Computed values

With DFT-PBEsol, we obtain for neutral antisite P on the B sublattice in InBP2 (R3m) (supercell size: 28 atoms, reference: pure elements) a defect formation enthalpy ΔHf of 0.24 eV.
Calculations on the (110) surface of Li2O (Fm-3m) (13.1 Å film) with DFT-PBE yield a valence band maximum below the vacuum level of 4.88 eV.
With DFT (LDA), we obtain for Si substituting for As (next to 4 Ga) in InGaPAs (R3m) (1 in 8) (remark: doubtful: it includes the strain energy of another functional's geometry) a substitution energy of 1.24 eV.
With DFT-PBEsol, we obtain for a (11-20)-oriented surface of CoPtNi (P3m1) (5.2 Å thick film) a magnetic moment per atom of 0.98 μB/atom.
Calculations on a two-dimensional (2D) nanosheet of GeSb2Se2Te2 (R3m) (1 ML) with LDA+SOC (remark: doubtful: it includes the strain energy of another functional's geometry) yield a ΔHf of -0.11 eV atom⁻¹.
With DFT-r2SCAN, we obtain for BePbAs2 (R3m) a DOS within ~0.4 eV of EF of 0.106 states/eV per atom.
With SCAN, we obtain for FeIrAl2 (Fm-3m) (remark: doubtful) a DOS within ~0.4 eV of EF of 0.457 states/eV per atom and a spin polarization near the Fermi level of -12.82 %.
With DFT-PBE, we obtain for a neutral O vacancy in a sheet of CaH2O2 (35-atom cell) (remark: doubtful) an electron affinity (EA) of 1.42 eV.
With DFT (LDA), we obtain for the (11-20) surface of InGaZnO4 (R3m) (8.3 Å film) an electron affinity (EA) of 5.09 eV.
Calculations on a two-dimensional (2D) nanosheet of 10H-PbI2 (P3m1) (1 ML) with rev-vdW-DF2 yield an electron affinity (EA) of 3.98 eV.
Calculations on a (11-20)-oriented surface of MgZn2O3 (P3m1) (9.7 Å thick film) with PBE+D3(BJ) yield an electron affinity (EA) of 4.05 eV.
With MACE-MPA-0+D3(BJ) (machine-learned potential), we obtain for a sheet of Bi4Sb2Te9 (C2/m) (2 layers) a cleavage energy of 0.48 J m-2.